Calculated properties

compound, symmetry, case, method, result
LaCu2Ge2, I4/mmm, "(100) surface, 4.2 Å film", PBE, mean distance to the closest neighbouring atom 2.570 Å; distance between the top and bottom atomic planes of the slab 2.353 Å; shortest interatomic distance 2.444 Å
2H-copper indium oxide, -, "(11-20) surface plane, 6.7 Å thick layer", PBE, mean distance to the closest neighbouring atom 1.911 Å; distance between the top and bottom atomic planes of the slab 5.110 Å; shortest interatomic distance 1.831 Å
4H-zinc sulphide, -, "(11-20) surface plane, 5.8 Å thick layer", PBE, mean distance to the closest neighbouring atom 2.294 Å; distance between the top and bottom atomic planes of the slab 4.111 Å; shortest interatomic distance 2.263 Å
hexagonal ScY2AlO6, P-6m2, "(11-20) surface plane, 3.5 Å thick layer", r2SCAN, mean distance to the closest neighbouring atom 1.947 Å; distance between the top and bottom atomic planes of the slab 2.286 Å; shortest interatomic distance 1.773 Å
trigonal ordered HgSe0.5Te0.5, P3m1, "(11-20) surface plane, 4.6 Å thick layer", PBE, mean distance to the closest neighbouring atom 2.654 Å; distance between the top and bottom atomic planes of the slab 2.988 Å; shortest interatomic distance 2.604 Å
fluorite-type AuIn2, -, "(110) surface plane, 4.7 Å thick layer", PBE, mean distance to the closest neighbouring atom 2.885 Å; distance between the top and bottom atomic planes of the slab 2.577 Å; shortest interatomic distance 2.885 Å
monoclinic ordered BiSbSe1.5Te1.5, C2/m, "sheet, 1 layer thick", PBE+D3(BJ), mean distance to the closest neighbouring atom 2.900 Å; vertical distance between the top and bottom atoms 7.277 Å; lattice constant a 4.187 Å; lattice parameter b 7.257 Å
CaCo2As2, I4/mmm, "(101) surface, 3.7 Å film", PBEsol, mean distance to the closest neighbouring atom 2.336 Å; distance between the top and bottom atomic planes of the slab 3.169 Å; shortest interatomic distance 2.182 Å
SrLaGaO4, I4mm, "(100) surface, 7.7 Å film", PBEsol, mean distance to the closest neighbouring atom 2.109 Å; distance between the top and bottom atomic planes of the slab 6.233 Å; shortest interatomic distance 1.924 Å
trigonal PbAs2O6, P-31m, "(11-20) surface plane, 10.0 Å thick layer", PBE, mean distance to the closest neighbouring atom 1.887 Å; distance between the top and bottom atomic planes of the slab 9.758 Å; shortest interatomic distance 1.709 Å
rhombohedral TiZrNTe2, R3m, "sheet, N = 3 layers", PBE+D3(BJ), mean distance to the closest neighbouring atom 2.475 Å; vertical distance between the top and bottom atoms 26.07 Å; mean interlayer d-spacing 9.835 Å
InAl2P3, P3m1, "(11-20) surface, 8.0 Å film", PBE, mean distance to the closest neighbouring atom 2.385 Å; distance between the top and bottom atomic planes of the slab 6.827 Å; shortest interatomic distance 2.332 Å
rhodium metal, -, "(311) film, approx. thickness 11 Å, Co instead of the outermost Rh", PBEsol, mean distance to the closest neighbouring atom 2.546 Å; vertical distance between the top and bottom atoms 9.679 Å; distance from a substituted site to the nearest host atom in the film 2.458 Å
orthorhombic ScVAlAs, Pmn2_1, "(100) surface plane, 5.6 Å thick layer", PBEsol, mean distance to the closest neighbouring atom 2.558 Å; distance between the top and bottom atomic planes of the slab 4.292 Å; shortest interatomic distance 2.430 Å
orthorhombic platinum silicide, -, "(001) surface plane, 9.0 Å thick layer", PBE, mean distance to the closest neighbouring atom 2.414 Å; distance between the top and bottom atomic planes of the slab 8.040 Å; shortest interatomic distance 2.381 Å
monoclinic NiCu, C2/m, "(100) surface plane, 9.9 Å thick layer", PBEsol, mean distance to the closest neighbouring atom 2.407 Å; distance between the top and bottom atomic planes of the slab 8.621 Å; shortest interatomic distance 2.342 Å